| crystal | system | method | remark | number of Bader electrons that the electrode gains from the defect | Bader charge of the O atom [e] |
|---|---|---|---|---|---|
| interstitial O in a TiN(001)/m-HfO2(010)/TiN(001) stack | 2.1 Å from the electrode's outer plane at interface 1, 9.4×10¹³ per cm² | HSE06 | one site in one model; the defect moves or rebonds away from this site; includes another atom's leaving its site | -0.91 | -1.36 |